Calculated properties

zero-bias MIM junction of FE HfO2(001) (Pca2_1) with W(110) on both sides, 8 cation planes thick, bcc W strained to fit the film, abrupt single-domain model, polarization counted from cubic fluorite, with 1/2 O added for each outermost cation at its top interface, polarized away from the top interface
functional: RPBE on r2SCAN+rVV10 geometries
remark: not checked against measurements
out-of-plane electric field in the film (negative if it opposes the polarization): 1.8 MV/cm

a-InGaZnO (In:Ga:Zn = 2:1:1), Zn atom (bonded to 4 O; 3.11 Å from the defect) at an O vacancy holding one H (charge -1; as H on metal; the missing O was bonded to 3 In and 1 Zn; nearest metals In at 1.8 Å, In at 2.1 Å, Zn at 2.2 Å, In at 2.3 Å and Ga at 3.2 Å)
functional: r2SCAN
remark: not checked against measurements; a learned potential made the glass; it may ionize in a larger cell; metals trap two of the electrons, and in HSE06 such forms are almost never as stable as charge +1; without the cell's charged background, about 0.2 eV higher per unit of positive charge; with the core hole its sign may differ
initial-state Zn 1s binding-energy shift (relative to its element's mean in the defect-free film): -0.29 eV
initial-state Zn 1s binding-energy shift (relative to the same atom without the defect): -0.01 eV

clean monoclinic ZrO2(001), ordered monolayer of the sulfonic acid C6H6O3S (R-SO3H → RSO3* + H*, R = phenyl, H* on a surface anion), 3.73 molecules/nm², 1 per cell
functional: BEEF-vdW on rev-vdW-DF2 geometries
remark: this kind of calculation missed its lab check; such changes were mostly too negative; the surface may rebuild to a lower form; includes a rearrangement of the surface
change in work function on coating (the step in the vacuum level, with no band bending): -1.94 eV

sinoite (Si2N2O), Sc incorporated on the Si sublattice (ScSi), total spin moment of 2 μB in the +1 charge state and 1 μB in the 0 charge state
functional: HSE06
remark: such values missed their lab check
effective phonon energy (charge +1, along the +1/0 configuration coordinate): 53 meV
relaxation energy (charge 0, from the geometry of charge +1): 0.97 eV
Huang Rhys factor (charge 0, from the geometry of charge +1): 14
effective phonon energy (charge 0, along the +1/0 configuration coordinate): 61 meV
emission width at 0 K (electron capture at charge +1): 0.64 eV

(100) surface of β-ZrF4 with one ZrF4 unit added, ligand transfer F* + HI → I* + HF, which hands I to the added Zr atom (originally bonded to 6 F), A = 1.54 nm² per surface cell
functional: rev-vdW-DF2//r2SCAN+rVV10
remark: not checked against measurements
adsorption energy before reaction (negative if bound): -0.25 eV
reaction energy (from the separated reactants to the separated products): 0.45 eV
reaction energy (from the separated reactants to the adsorbed products, before desorption): -0.02 eV
desorption energy of the gaseous product: 0.47 eV

Cl loss from MoOCl4* to give MoOCl3* and Cl* on the Si-terminated (110) facet of Mo3Si already carrying 14.8 H adatoms per nm², lateral cell area: 1.35 nm²
functional: harmonic transition-state theory on r2SCAN+rVV10//rev-vdW-DF2
remark: the same calculation in rev-vdW-DF2 missed its lab check on clean surfaces' barriers; the layer rearranges into a higher form than its reference, and a lower one may exist; it may split as it lands; the saddle has no imaginary mode on a rigid slab; may be too fast, as any rise to the separated fragments isn't counted
log10 of the forward rate constant in s⁻¹ (200 °C): 11.1
log10 of the forward rate constant in s⁻¹ (300 °C): 11.4
log10 of the forward rate constant in s⁻¹ (400 °C): 11.6

bare α-Al2O3 (0001) substrate, C atom (bonded to 2 H, N and C) of intact adsorbed HNEtMe, coverage = 0.73/nm2
functional: r2SCAN ΔSCF on r2SCAN+rVV10 geometries
core-level C 1s binding energy (from the vacuum level of the adsorbate-free surface, calibrated to one measured line): 291.65 eV

α-quartz SiO2(10-10) (7.6 vicinal silanols nm⁻²), band of the O-H stretch of OH bonded to Si (one mode per cell) at the reacting site after the step O-H* + HfCl4 → O-HfCl3* + HCl, A_cell = 1.3 nm²
functional: PBEsol
remark: such values missed their lab check in r2SCAN+rVV10; the product may have lower forms
harmonic wavenumber: 3695 cm-1

Mo-site Ti at the commensurate MoSi2(110)/TaN(0001) heterointerface, with tetragonal MoSi2 and Ta-terminated TaN of WC type, interfacial solute density of one atom per 0.71 nm², 4:9 surface cells in coincidence at 0.1°, TaN side strained by 2.8% and 2.5%
functional: r2SCAN
remark: this method missed its lab check; an idealized interface, with no sites tried inside the TaN; the host has moments that may be an artifact; the conductor would break within itself first
Rice-Wang change in the work of separation per solute atom (negative if embrittling) (solute on the MoSi2 fracture surface): -0.44 eV
change in the work of separation per area (solute on the MoSi2 fracture surface): -0.10 J/m²

amorphous ternary oxide containing indium and gallium in a mole ratio of 1 to 2, In atom (bonded to 5 O; 3.45 Å from the defect) at interstitial H (charge -1; as H on metal; nearest metals In at 1.8 Å, Ga at 2.3 Å, Ga at 2.5 Å, In at 3.0 Å and In at 3.1 Å)
functional: HSE06 on r2SCAN geometries
remark: such values missed their lab check, which had only other elements; a learned potential made the glass; usually not the lowest form at this charge
quadrupole coupling C_Q of ¹¹⁵In: 345 MHz

ordered Hf0.5Zr0.5O2 (Pc, #7), La incorporated on the Hf sublattice paired with Ta incorporated on the Hf sublattice (LaHf–TaHf), polar orthorhombic phase, Hf and Zr in alternate (001) planes, charge +1, spin 1/2, about C1 symmetry, nucleus: Zr with 7 O at 2.03 to 2.29 Å, 4.03 Å from the atom with the most spin
functional: r2SCAN on HSE06 geometries
remark: a lower, rearranged state exists; the isotropic part lacks core polarization; in a test radical the isotropic part was over 25% off the all-electron value
axial ⁹¹Zr hyperfine coupling b (A∥ = a + 2b): -5.59 MHz

CH3CH2OH(ads) → CH3CHOH(ads) + H(ads) on Rh(111) at a CH2CHCH2 precoverage of 3.0 nm⁻², lateral cell area: 1.01 nm²
functional: r2SCAN+rVV10//rev-vdW-DF2
remark: the same calculation in rev-vdW-DF2 missed its lab check on clean surfaces' barriers; the slab's lower magnetic state isn't used; it binds differently on the clean surface
energy of the transition state less that on the clean surface, both relative to the gas: 0.18 eV

surface reaction COH* → OH* + C* on HfSi(210) terminated by silicon (axes b < c < a)
functional: harmonic transition-state theory on RPBE//rev-vdW-DF2
log10 of the forward rate constant in s⁻¹ (200 °C): 7.1
log10 of the forward rate constant in s⁻¹ (300 °C): 8.2
log10 of the forward rate constant in s⁻¹ (400 °C): 9.0

reaction Co(Me-amd)2* → Co(CH3NC(CH3)NCH2)(Me-amd)* + H* on Co/Si-terminated CoSi(100) precovered with 14.1 Si per nm², 1.56 nm² cell, Me-amd: N,N'-dimethylacetamidinate
functional: harmonic transition-state theory on RPBE//rev-vdW-DF2
remark: the surface itself rearranges; may be too fast, as any rise to the separated fragments isn't counted
log10 of the forward rate constant in s⁻¹ (200 °C): -3.1
log10 of the forward rate constant in s⁻¹ (300 °C): -0.3
log10 of the forward rate constant in s⁻¹ (400 °C): 1.6
log10 of the reaction probability per collision from the gas (300 °C): -4.6

(001)-oriented TiO2 surface (P4_2/mnm, #136), rutile-type structure, 17.7 Å slab, relaxed in the 1×1 cell, cut between atomic planes 1.48 Å apart, with Ti and O outermost on both sides, for the O atom 1.54 Å below the outermost atom
functional: r2SCAN
remark: may depend on the slab's thickness
outward displacement from the bulk site: 0.02 Å
lateral displacement from the bulk site: 0.03 Å
Bader charge: -1.14 e
shortest O-Ti distance: 1.777 Å

diamond cubic Si (Fd-3m, #227), substitutional Ge dopant paired with a substitutional Se dopant (GeSi–SeSi), charge +1, spin 1/2, about C3v symmetry, nucleus: Se with 3 Si at 2.49 to 2.51 Å and 1 Ge at 2.66 Å, part of the defect, 2.66 Å from the atom with the most spin
functional: r2SCAN on HSE06 geometries
remark: probably depends on the cell's size; the isotropic part lacks core polarization; in a test radical the isotropic part was over 25% off the all-electron value
isotropic ⁷⁷Se hyperfine coupling a: 1623 MHz
axial ⁷⁷Se hyperfine coupling b (A∥ = a + 2b): -1.73 MHz